Computed values

Crystal & Space group & Case & Functional & Bulk modulus K [GPa] \\
\hline
Ti3Sn & Cmcm & no spin & DFT-PBE & 114 \\
BaAu$_8$As (barium gold arsenide) & Immm & - & DFT-r2SCAN & 87 \\